ScCu2Al (Fm-3m) | r2SCAN+rVV10 | r2SCAN+rVV10 work of adhesion to MgO(001) 1.42 J/m2
La2Rh (R-3m) | r2SCAN+rVV10 (remark: relaxed again to a c axis 7% shorter than its try's) | r2SCAN+rVV10 work of adhesion to MgO(001) 0.43 J/m2